Simulation summary

According to r2SCAN meta-GGA, an O atom (bonded to 4 In; 3.26 Å from the defect) at interstitial H (charge -1; as H on metal; nearest metals In at 1.8 Å, In at 1.9 Å, Zn at 2.6 Å, In at 3.2 Å and Zn at 3.5 Å) in amorphous ternary oxide containing indium and zinc in a mole ratio of 2 to 1 (remark: not checked against measurements; a learned potential made the glass; usually not the lowest form at this charge; without the cell's charged background, about 0.2 eV higher per unit of positive charge; with the core hole its sign may differ) has an initial-state O 1s core-level shift (CLS) from the mean O binding energy in the defect-free film of -0.36 eV and an initial-state ΔBE(O 1s) vs. the same atom without the defect of -0.09 eV.
At the r2SCAN meta-GGA level, an O atom (bonded to 3 Ga; to 1 In and 3 Ga without the defect; 2.95 Å from the defect) at an O vacancy (charge +2; the missing O was bonded to 2 Ga and 1 Zn; nearest metals Ga at 2.3 Å, Zn at 2.4 Å, Ga at 2.6 Å, Ga at 3.5 Å and Ga at 3.6 Å) in amorphous In-Ga-Zn oxide (In:Ga:Zn = 1:4:1) (remark: not checked against measurements; a learned potential made the glass; without the cell's charged background, about 0.2 eV higher per unit of positive charge; with the core hole its sign may differ) shows an initial-state O 1s core-level shift (CLS) from the mean O binding energy in the defect-free film of -0.02 eV and an initial-state ΔBE(O 1s) vs. the same atom without the defect of 0.09 eV.
According to r2SCAN meta-GGA, an O atom (neighbours Ga at 1.85 Å (which has 4 O), Ga at 1.90 Å (5 O), In at 2.11 Å (5 O); 2.6 Å from the defect) at an O vacancy (charge +2; the missing O was bonded to 3 Ga; nearest metals Ga at 1.8 Å, Ga at 2.1 Å, Ga at 2.8 Å, In at 3.1 Å and Ga at 3.5 Å) in amorphous ternary oxide containing indium and gallium in a mole ratio of 1 to 2 (remark: not checked against measurements; a learned potential made the glass; without the cell's charged background, about 0.2 eV higher per unit of positive charge; with the core hole its sign may differ) has an initial-state O 1s core-level shift (CLS) from the mean O binding energy in the defect-free film of 0.33 eV and an initial-state ΔBE(O 1s) vs. the same atom without the defect of 0.54 eV.
According to r2SCAN meta-GGA, an O atom (bonded to 4 In; 3.40 Å from the defect) at an O vacancy holding one H (charge +1; as H on metal; the missing O was bonded to 4 In; nearest metals In at 2.3 Å, In at 2.4 Å, In at 2.5 Å, In at 2.5 Å and In at 3.0 Å) in amorphous In2O3 (remark: not checked against measurements; a learned potential made the glass; without the cell's charged background, about 0.2 eV higher per unit of positive charge; with the core hole its sign may differ) has an initial-state O 1s core-level shift (CLS) from the mean O binding energy in the defect-free film of 0.45 eV and an initial-state ΔBE(O 1s) vs. the same atom without the defect of 0.11 eV.
According to r2SCAN meta-GGA, an O atom (bonded to 3 Ga; 2.57 Å from the defect) at an O vacancy holding one H (charge -1; as H on metal; the missing O was bonded to 3 Ga; nearest metals Ga at 1.7 Å, Ga at 1.8 Å, Ga at 2.2 Å, In at 3.2 Å and Ga at 3.4 Å) in amorphous ternary oxide containing indium and gallium in a mole ratio of 1 to 5 (remark: not checked against measurements; a learned potential made the glass; metals trap two of the electrons, and in HSE06 such forms are almost never as stable as charge +1; without the cell's charged background, about 0.2 eV higher per unit of positive charge; with the core hole its sign may differ) has an initial-state O 1s core-level shift (CLS) from the mean O binding energy in the defect-free film of 0.14 eV and an initial-state ΔBE(O 1s) vs. the same atom without the defect of -0.01 eV.
According to r2SCAN meta-GGA, an O atom (bonded to 2 Ga and 1 Zn; 2.85 Å from the defect) at an O vacancy (charge +2; the missing O was bonded to 1 In and 3 Ga; nearest metals In at 2.0 Å, Ga at 2.3 Å, Ga at 2.3 Å, Ga at 2.6 Å and Ga at 3.4 Å) in amorphous 1:2:1 indium-gallium-zinc oxide (remark: not checked against measurements; a learned potential made the glass; includes a lasting rearrangement of the glass; without the cell's charged background, about 0.2 eV higher per unit of positive charge; with the core hole its sign may differ) has an initial-state O 1s core-level shift (CLS) from the mean O binding energy in the defect-free film of 0.45 eV and an initial-state ΔBE(O 1s) vs. the same atom without the defect of -0.01 eV.
According to r2SCAN meta-GGA, an O atom (bonded to 3 In and 1 Ga; 3.32 Å from the defect) at an O vacancy holding one H (charge -1; as H on metal; the missing O was bonded to 1 In, 1 Ga and 1 Zn; nearest metals Ga at 1.5 Å, In at 1.9 Å, Zn at 2.4 Å, Ga at 3.4 Å and Ga at 3.6 Å) in amorphous 2:1:1 indium-gallium-zinc oxide (remark: not checked against measurements; a learned potential made the glass; it may ionize in a larger cell; metals trap two of the electrons, and in HSE06 such forms are almost never as stable as charge +1; without the cell's charged background, about 0.2 eV higher per unit of positive charge; with the core hole its sign may differ) has an initial-state O 1s core-level shift (CLS) from the mean O binding energy in the defect-free film of -0.18 eV and an initial-state ΔBE(O 1s) vs. the same atom without the defect of -0.23 eV.
According to r2SCAN meta-GGA, an O atom (bonded to 2 In and 1 Ga; 2.99 Å from the defect) at an O vacancy holding one H (charge -1; as H on metal; the missing O was bonded to 4 In; nearest metals In at 2.1 Å, In at 2.2 Å, In at 2.3 Å, In at 2.4 Å and Ga at 2.7 Å) in amorphous ternary oxide containing indium and gallium in a mole ratio of 2 to 1 (remark: not checked against measurements; a learned potential made the glass; it may ionize in a larger cell; metals trap two of the electrons, and in HSE06 such forms are almost never as stable as charge +1; without the cell's charged background, about 0.2 eV higher per unit of positive charge; with the core hole its sign may differ) has an initial-state O 1s core-level shift (CLS) from the mean O binding energy in the defect-free film of -0.29 eV and an initial-state ΔBE(O 1s) vs. the same atom without the defect of -0.09 eV.
According to r2SCAN meta-GGA, an O atom (neighbours Ga at 1.83 Å (which has 4 O), Zn at 1.93 Å (4 O), Zn at 2.03 Å (4 O), Zn at 2.06 Å (3 O); 2.45 Å from the defect) at an O vacancy holding one H (charge +1; as H on metal; the missing O was bonded to 1 Ga and 2 Zn; nearest metals Zn at 1.7 Å, Zn at 1.9 Å, Ga at 2.4 Å, Zn at 2.8 Å and Zn at 2.8 Å) in amorphous ternary oxide containing gallium and zinc in a mole ratio of 1 to 5 (remark: not checked against measurements; a learned potential made the glass; without the cell's charged background, about 0.2 eV higher per unit of positive charge; with the core hole its sign may differ) has an initial-state O 1s core-level shift (CLS) from the mean O binding energy in the defect-free film of 0.77 eV and an initial-state ΔBE(O 1s) vs. the same atom without the defect of 0.65 eV.
At the r2SCAN meta-GGA level, an O atom (bonded to 1 In and 2 Zn; to 2 In and 2 Zn without the defect; 1.67 Å from the defect) at interstitial H (charge +1; as a hydroxyl; nearest metals In at 2.5 Å, Ga at 2.5 Å, Zn at 2.9 Å, In at 2.9 Å and In at 3.1 Å) in amorphous In-Ga-Zn oxide (In:Ga:Zn = 5:1:3) (remark: not checked against measurements; a learned potential made the glass; includes a lasting rearrangement of the glass; without the cell's charged background, about 0.2 eV higher per unit of positive charge; with the core hole its sign may differ) shows an initial-state O 1s core-level shift (CLS) from the mean O binding energy in the defect-free film of 0.25 eV and an initial-state ΔBE(O 1s) vs. the same atom without the defect of 0.01 eV.
According to r2SCAN meta-GGA, an O atom (bonded to 2 Ga and 1 Zn; 3.89 Å from the defect) at interstitial H (charge -1; as H on metal; nearest metals Ga at 1.6 Å, Zn at 2.3 Å, Zn at 2.4 Å, Ga at 2.7 Å and Zn at 3.1 Å) in amorphous 1:3:2 indium-gallium-zinc oxide (remark: not checked against measurements; a learned potential made the glass; usually not the lowest form at this charge; without the cell's charged background, about 0.2 eV higher per unit of positive charge; with the core hole its sign may differ) has an initial-state O 1s core-level shift (CLS) from the mean O binding energy in the defect-free film of -0.40 eV and an initial-state ΔBE(O 1s) vs. the same atom without the defect of -0.15 eV.
At the r2SCAN meta-GGA level, an O atom (bonded to 1 In and 2 Ga; 1.79 Å from the defect) at an O vacancy holding one H (charge +1; as H on metal; the missing O was bonded to 1 In and 2 Ga; nearest metals Ga at 1.6 Å, In at 2.1 Å, Ga at 2.1 Å, In at 3.5 Å and Ga at 3.7 Å) in amorphous In-Ga oxide (In:Ga = 1:1) (remark: not checked against measurements; a learned potential made the glass; without the cell's charged background, about 0.2 eV higher per unit of positive charge; with the core hole its sign may differ) shows an initial-state O 1s core-level shift (CLS) from the mean O binding energy in the defect-free film of 0.25 eV and an initial-state ΔBE(O 1s) vs. the same atom without the defect of 0.67 eV.
At the r2SCAN meta-GGA level, an O atom (bonded to 3 In and 1 Ga; 3.81 Å from the defect) at interstitial H (charge -1; as H on metal; nearest metals In at 1.9 Å, In at 2.1 Å, Ga at 2.3 Å, Ga at 2.6 Å and In at 2.8 Å) in amorphous In-Ga-Zn oxide (In:Ga:Zn = 10:1:1) (remark: not checked against measurements; a learned potential made the glass; usually not the lowest form at this charge; without the cell's charged background, about 0.2 eV higher per unit of positive charge; with the core hole its sign may differ) shows an initial-state O 1s core-level shift (CLS) from the mean O binding energy in the defect-free film of 0.55 eV and an initial-state ΔBE(O 1s) vs. the same atom without the defect of -0.11 eV.
According to r2SCAN meta-GGA, an O atom (bonded to 1 In and 3 Zn; 3.32 Å from the defect) at an O vacancy (charge +2; the missing O was bonded to 4 Zn; nearest metals Zn at 1.8 Å, Zn at 1.9 Å, Zn at 2.0 Å, Zn at 2.1 Å and Zn at 3.0 Å) in amorphous ternary oxide containing indium and zinc in a mole ratio of 1 to 3 (remark: not checked against measurements; a learned potential made the glass; without the cell's charged background, about 0.2 eV higher per unit of positive charge; with the core hole its sign may differ) has an initial-state O 1s core-level shift (CLS) from the mean O binding energy in the defect-free film of 0.30 eV and an initial-state ΔBE(O 1s) vs. the same atom without the defect of 0.21 eV.
According to r2SCAN meta-GGA, an O atom (bonded to 3 Ga; 2.52 Å from the defect) at interstitial H (charge -1; as H on metal; nearest metals Zn at 1.7 Å, Ga at 1.7 Å, Ga at 2.8 Å, Ga at 3.0 Å and Ga at 3.4 Å) in amorphous Ga-Zn oxide (Ga:Zn = 2:1) (remark: not checked against measurements; a learned potential made the glass; usually not the lowest form at this charge; without the cell's charged background, about 0.2 eV higher per unit of positive charge; with the core hole its sign may differ) has an initial-state O 1s core-level shift (CLS) from the mean O binding energy in the defect-free film of 0.37 eV and an initial-state ΔBE(O 1s) vs. the same atom without the defect of -0.27 eV.
According to r2SCAN meta-GGA, an O atom (bonded to 3 In and 1 Zn; to 3 In without the defect; 3.90 Å from the defect) at interstitial H (charge +1; as a hydroxyl; nearest metals Zn at 2.3 Å, Zn at 2.5 Å, In at 2.6 Å, In at 2.8 Å and In at 2.8 Å) in amorphous 3:1:1 indium-gallium-zinc oxide (remark: not checked against measurements; a learned potential made the glass; includes a lasting rearrangement of the glass; without the cell's charged background, about 0.2 eV higher per unit of positive charge; with the core hole its sign may differ) has an initial-state O 1s core-level shift (CLS) from the mean O binding energy in the defect-free film of 0.25 eV and an initial-state ΔBE(O 1s) vs. the same atom without the defect of 0.27 eV.
At the r2SCAN meta-GGA level, an O atom (bonded to 3 In and 1 Zn; 3.49 Å from the defect) at an O vacancy holding two H (charge +2; as one H on metal and a hydroxyl; the missing O was bonded to 4 In; nearest metals In at 2.2 Å, In at 2.2 Å, In at 2.5 Å, Zn at 3.0 Å and In at 3.1 Å) in amorphous 2:1:3 indium-gallium-zinc oxide (remark: not checked against measurements; a learned potential made the glass; includes a lasting rearrangement of the glass; without the cell's charged background, about 0.2 eV higher per unit of positive charge; with the core hole its sign may differ) shows an initial-state O 1s core-level shift (CLS) from the mean O binding energy in the defect-free film of -0.30 eV and an initial-state ΔBE(O 1s) vs. the same atom without the defect of -0.11 eV.
According to r2SCAN meta-GGA, an O atom (bonded to 2 In and 2 Ga; 2.93 Å from the defect) at an O vacancy with one H 2.6 Å away (charge -1; as H on metal; the missing O was bonded to 3 In and 1 Zn; the metals nearest to the vacant site are Ga at 1.7 Å, In at 1.7 Å, In at 2.5 Å, In at 2.9 Å and Zn at 3.2 Å) in amorphous 4:1:1 indium-gallium-zinc oxide (remark: not checked against measurements; a learned potential made the glass; metals trap two of the electrons, and in HSE06 such forms are almost never as stable as charge +1; without the cell's charged background, about 0.2 eV higher per unit of positive charge; with the core hole its sign may differ) has an initial-state O 1s core-level shift (CLS) from the mean O binding energy in the defect-free film of 0.41 eV and an initial-state ΔBE(O 1s) vs. the same atom without the defect of -0.11 eV.
According to r2SCAN meta-GGA, an O atom (bonded to 1 In and 3 Zn; 2.91 Å from the defect) at an O vacancy (charge +2; the missing O was bonded to 4 In; nearest metals In at 1.7 Å, In at 2.5 Å, In at 2.7 Å, In at 2.7 Å and Zn at 3.5 Å) in amorphous ternary oxide containing indium and zinc in a mole ratio of 1 to 1 (remark: not checked against measurements; a learned potential made the glass; the structure isn't a minimum in HSE06; without the cell's charged background, about 0.2 eV higher per unit of positive charge; with the core hole its sign may differ) has an initial-state O 1s core-level shift (CLS) from the mean O binding energy in the defect-free film of -0.03 eV and an initial-state ΔBE(O 1s) vs. the same atom without the defect of 0.27 eV.
According to r2SCAN meta-GGA, an O atom (bonded to 2 Ga and 1 Zn; 2.63 Å from the defect) at an O vacancy with one H 4.6 Å away (charge +1; as H on metal; the missing O was bonded to 1 In and 3 Zn; the metals nearest to the vacant site are Zn at 1.9 Å, Zn at 2.3 Å, In at 2.6 Å, Zn at 2.9 Å and Ga at 3.2 Å) in a-InGaZnO<sub>4</sub> (cooling rate 270 K/ps) (remark: not checked against measurements; a learned potential made the glass; includes a lasting rearrangement of the glass; without the cell's charged background, about 0.2 eV higher per unit of positive charge; with the core hole its sign may differ) has an initial-state O 1s core-level shift (CLS) from the mean O binding energy in the defect-free film of -0.13 eV and an initial-state ΔBE(O 1s) vs. the same atom without the defect of -0.16 eV.
According to r2SCAN meta-GGA, an O atom (bonded to 3 Ga; 2.59 Å from the defect) at interstitial H (charge +1; as a hydroxyl; nearest metals Ga at 2.4 Å, Ga at 2.5 Å, Ga at 2.5 Å, Ga at 2.6 Å and Ga at 3.0 Å) in am-Ga<sub>2</sub>O<sub>3</sub> (remark: not checked against measurements; a learned potential made the glass; without the cell's charged background, about 0.2 eV higher per unit of positive charge; with the core hole its sign may differ) has an initial-state O 1s core-level shift (CLS) from the mean O binding energy in the defect-free film of 0.14 eV and an initial-state ΔBE(O 1s) vs. the same atom without the defect of 0.01 eV.
According to r2SCAN meta-GGA, an O atom (bonded to 1 In and 2 Ga; 3.09 Å from the defect) at an O vacancy holding one H (charge -1; as H on metal; the missing O was bonded to 1 In, 1 Ga and 1 Zn; nearest metals In at 1.7 Å, Ga at 1.8 Å, Ga at 2.7 Å, Ga at 3.1 Å and In at 3.7 Å) in amorphous In-Ga-Zn oxide (In:Ga:Zn = 3:2:1) (remark: not checked against measurements; a learned potential made the glass; metals trap two of the electrons, and in HSE06 such forms are almost never as stable as charge +1; includes a lasting rearrangement of the glass; without the cell's charged background, about 0.2 eV higher per unit of positive charge; with the core hole its sign may differ) has an initial-state O 1s core-level shift (CLS) from the mean O binding energy in the defect-free film of -0.55 eV and an initial-state ΔBE(O 1s) vs. the same atom without the defect of -0.20 eV.
According to r2SCAN meta-GGA, an O atom (bonded to 1 Ga and 2 Zn; 3.30 Å from the defect) at interstitial H (charge -1; as a hydroxyl; nearest metals Zn at 2.3 Å, Zn at 2.7 Å, Zn at 2.7 Å, Ga at 2.8 Å and In at 2.8 Å) in amorphous In-Ga-Zn oxide (In:Ga:Zn = 1:1:4) (remark: not checked against measurements; a learned potential made the glass; metals trap two of the electrons, and in HSE06 such forms are almost never as stable as charge +1; includes a lasting rearrangement of the glass; without the cell's charged background, about 0.2 eV higher per unit of positive charge; with the core hole its sign may differ) has an initial-state O 1s core-level shift (CLS) from the mean O binding energy in the defect-free film of -0.10 eV and an initial-state ΔBE(O 1s) vs. the same atom without the defect of -0.09 eV.
At the r2SCAN meta-GGA level, an O atom (bonded to 3 Ga; 3.59 Å from the defect) at interstitial H (charge +1; as a hydroxyl; nearest metals Ga at 2.3 Å, Ga at 2.8 Å, Ga at 2.9 Å, Zn at 2.9 Å and Ga at 3.1 Å) in amorphous Ga-Zn oxide (Ga:Zn = 5:1) (remark: not checked against measurements; a learned potential made the glass; without the cell's charged background, about 0.2 eV higher per unit of positive charge; with the core hole its sign may differ) shows an initial-state O 1s core-level shift (CLS) from the mean O binding energy in the defect-free film of -0.27 eV and an initial-state ΔBE(O 1s) vs. the same atom without the defect of -0.14 eV.
According to r2SCAN meta-GGA, an O atom (of a hydroxyl; neighbours Zn at 2.03 Å (which has 4 O), In at 2.24 Å (6 O), In at 2.26 Å (5 O); H at 1.011 Å; 1.01 Å from the defect) at interstitial H (charge +1; as a hydroxyl; nearest metals Zn at 2.3 Å, Zn at 2.4 Å, In at 2.5 Å, In at 2.7 Å and Zn at 2.9 Å) in amorphous ternary oxide containing indium and zinc in a mole ratio of 1 to 5 (remark: not checked against measurements; a learned potential made the glass; without the cell's charged background, about 0.2 eV higher per unit of positive charge; with the core hole its sign may differ) has an initial-state O 1s core-level shift (CLS) from the mean O binding energy in the defect-free film of 0.60 eV and an initial-state ΔBE(O 1s) vs. the same atom without the defect of 0.79 eV.
At the r2SCAN meta-GGA level, an O atom (bonded to 4 In; to 3 In without the defect; 3.26 Å from the defect) at an O vacancy with one H 3.6 Å away (charge -1; as H on metal; the missing O was bonded to 3 In and 1 Ga; the metals nearest to the vacant site are Ga at 1.3 Å, In at 1.7 Å, In at 2.6 Å, In at 2.6 Å and In at 3.7 Å) in amorphous In-Ga oxide (In:Ga = 3:1) (remark: not checked against measurements; a learned potential made the glass; metals trap two of the electrons, and in HSE06 such forms are almost never as stable as charge +1; without the cell's charged background, about 0.2 eV higher per unit of positive charge; with the core hole its sign may differ) shows an initial-state O 1s core-level shift (CLS) from the mean O binding energy in the defect-free film of -0.15 eV and an initial-state ΔBE(O 1s) vs. the same atom without the defect of 0.10 eV.
At the r2SCAN meta-GGA level, an O atom (bonded to 1 In and 3 Zn; 2.95 Å from the defect) at interstitial H (charge -1; as H on metal; nearest metals Zn at 1.7 Å, Zn at 1.7 Å, In at 3.2 Å, In at 3.2 Å and Zn at 3.5 Å) in amorphous 2:1:2 indium-gallium-zinc oxide (remark: not checked against measurements; a learned potential made the glass; usually not the lowest form at this charge; without the cell's charged background, about 0.2 eV higher per unit of positive charge; with the core hole its sign may differ) shows an initial-state O 1s core-level shift (CLS) from the mean O binding energy in the defect-free film of -0.13 eV and an initial-state ΔBE(O 1s) vs. the same atom without the defect of 0.05 eV.
At the r2SCAN meta-GGA level, an O atom (bonded to 1 In, 1 Ga and 1 Zn; 3.23 Å from the defect) at interstitial H (charge -1; as a hydroxyl; nearest metals Ga at 2.5 Å, In at 2.7 Å, In at 2.8 Å, In at 3.0 Å and Ga at 3.0 Å) in amorphous 2:3:1 indium-gallium-zinc oxide (remark: not checked against measurements; a learned potential made the glass; it may ionize in a larger cell; metals trap two of the electrons, and in HSE06 such forms are almost never as stable as charge +1; without the cell's charged background, about 0.2 eV higher per unit of positive charge; with the core hole its sign may differ) shows an initial-state O 1s core-level shift (CLS) from the mean O binding energy in the defect-free film of -0.09 eV and an initial-state ΔBE(O 1s) vs. the same atom without the defect of 0.33 eV.
At the r2SCAN meta-GGA level, an O atom (bonded to 1 Ga and 2 Zn; 3.91 Å from the defect) at an O vacancy (charge +2; the missing O was bonded to 1 Ga and 3 Zn; nearest metals Ga at 2.1 Å, Zn at 2.7 Å, Zn at 2.8 Å, Zn at 2.9 Å and Ga at 3.2 Å) in amorphous ternary oxide containing gallium and zinc in a mole ratio of 1 to 1 (remark: not checked against measurements; a learned potential made the glass; includes a lasting rearrangement of the glass; without the cell's charged background, about 0.2 eV higher per unit of positive charge; with the core hole its sign may differ) shows an initial-state O 1s core-level shift (CLS) from the mean O binding energy in the defect-free film of -0.49 eV and an initial-state ΔBE(O 1s) vs. the same atom without the defect of -0.41 eV.
At the r2SCAN meta-GGA level, an O atom (bonded to 1 In and 3 Zn; 3.29 Å from the defect) at an O vacancy holding one H (charge +1; as H on metal; the missing O was bonded to 1 In and 2 Zn; nearest metals Zn at 1.8 Å, Zn at 1.9 Å, In at 2.0 Å, In at 3.2 Å and In at 3.7 Å) in amorphous ternary oxide containing indium and zinc in a mole ratio of 5 to 1 (remark: not checked against measurements; a learned potential made the glass; without the cell's charged background, about 0.2 eV higher per unit of positive charge; with the core hole its sign may differ) shows an initial-state O 1s core-level shift (CLS) from the mean O binding energy in the defect-free film of 0.18 eV and an initial-state ΔBE(O 1s) vs. the same atom without the defect of 0.16 eV.
According to r2SCAN meta-GGA, an O atom (bonded to 1 In and 3 Zn; 3.40 Å from the defect) at an O vacancy (charge 0; the missing O was bonded to 4 Zn; nearest metals Zn at 1.6 Å, Zn at 1.8 Å, Zn at 1.9 Å, Zn at 2.6 Å and Ga at 3.5 Å) in amorphous 1:3:6 indium-gallium-zinc oxide (remark: not checked against measurements; a learned potential made the glass; with the core hole its sign may differ) has an initial-state O 1s core-level shift (CLS) from the mean O binding energy in the defect-free film of 0.15 eV and an initial-state ΔBE(O 1s) vs. the same atom without the defect of -0.08 eV.
At the r2SCAN meta-GGA level, an O atom (bonded to 3 In and 1 Zn; to 2 In and 1 Zn without the defect; 2.50 Å from the defect) at interstitial H (charge -1; as H on metal; nearest metals In at 1.9 Å, In at 2.0 Å, Zn at 2.3 Å, Zn at 2.8 Å and In at 3.2 Å) in amorphous 3:1:2 indium-gallium-zinc oxide (remark: not checked against measurements; a learned potential made the glass; usually not the lowest form at this charge; without the cell's charged background, about 0.2 eV higher per unit of positive charge; with the core hole its sign may differ) shows an initial-state O 1s core-level shift (CLS) from the mean O binding energy in the defect-free film of -0.37 eV and an initial-state ΔBE(O 1s) vs. the same atom without the defect of -0.41 eV.